r2SCAN run on ScSbTi4O11 (#8) (remark: doubtful: the cell and its end members may not have kept one structure) finished: excess enthalpy over a mechanical mixture of C2/m Sc2Ti4O11 and C2/m Sb2Ti4O11 = 15.56 meV atom⁻¹